compound  symmetry  case  method  remark  result
monoclinic Nb4 Ta1 W1  No. 12  -  optB88-vdW  -  density of states within about 0.4 eV of the Fermi level 1.210 states/eV per atom
cubic Cs3 I1 O1  No. 221  -  DFT (PBEsol)  -  hole mass (harmonic mean over directions) 0.864 m_e; shear modulus (Hill average) 9.45 GPa; Young's modulus (Hill average) 23.87 GPa; elastic constant C11 33.98 GPa; elastic constant C12 8.23 GPa
monoclinic Au2 C2 N2 O1 S1  No. 6  biaxially strained by +3% in the (001) plane  HSE06+D3  without LO-TO splitting  highest zone-center phonon frequency 2314 cm⁻¹
WPt2Ni  I4/mmm  -  DFT (PBEsol)  -  elastic Debye temperature 362.6 K
BaSrPd2Ag  C2  -  r2SCAN meta-GGA  -  density 7.059 g/cm³; mean distance to the nearest neighbour 2.956 Å; mean distance from Sr to its 15 nearest neighbours 3.536 Å; mean distance from Ba to its 15 nearest neighbours 3.538 Å
tetragonal Ga5 Ru1 Y1  No. 123  -  DFT (PBEsol)  -  elastic constant C33 169.8 GPa; elastic constant C44 64.00 GPa; Poisson's ratio (Hill average) 0.261; longitudinal speed of sound in a polycrystal 4.921 km/s; transverse speed of sound in a polycrystal 2.798 km/s; elastic Debye temperature 355.6 K
Sc3N  P63/mcm  -  DFT-LDA  -  density of states within about 0.2 eV of the Fermi level 1.403 states/eV per atom
cubic Be2 H6 Ru1  No. 225  -  PBEsol+DMFT  -  largest lasting moment of a d shell in the paramagnet 0.020 μB; largest instantaneous moment of a d shell 1.254 μB
tetragonal Ge2 Rh2 Ti1  No. 139  biaxially strained by +2% in the (001) plane  r2SCAN meta-GGA  -  strain normal to the (001) plane -1.679 %
tetragonal Ba2 Ge1 Si3 Sr2 Zn4  No. 107  -  r2SCAN meta-GGA  doubtful  density of states within about 0.4 eV of the Fermi level 0.171 states/eV per atom
tetragonal Ba1 Co1 Cu2 O4  No. 123  -  r2SCAN meta-GGA  doubtful: the run may have ended in a false, metastable or unconverged electronic or spin state  net magnetic moment 0.27 μB per atom
monoclinic Cd2 In1 Sr1 Zn1  No. 5  -  OFR2  -  computed band gap 0.00 eV